formula  system  theory  remark  charge state stable throughout the band gap of amorphous In3GaZn2O8 [e]
C_O-H complex near the a-Al2O3/a-In3GaZn2O8 interface  depth in a-In3GaZn2O8 = 2.3 Å, relative to interface 1  hybrid DFT (HSE06)  one site in one model; shallow levels aren't counted; the passivant doesn't stay bonded at the defect; includes a wider rearrangement of the stack; its depth differs with its charge  7
substitutional Hf on an In site near the amorphous HfO2/amorphous In3GaZn2O8 interface  at a depth of 0.8 Å in amorphous In3GaZn2O8 from interface 2, 6-fold coordinated by O  HISS  one site in one model; shallow levels aren't counted  1